Simulation summary

Within r²SCAN, the recoil ejection of Cl from the surface of Cl-covered Si₀.₅Ge₀.₅(100)(2×1) (two Cl per dimer, one on each atom) (kick 50° from the outward normal at a random open azimuth to the Cl atom, which has 1 Cl-Ge bond to the surface and is outermost, 1.22 nm² cell at 0 K) (remark: Bader's method divides the host's own bonds unreliably) is found to have a mean Bader charge of the Ge bonded to it (before the kick) of 0.40 e.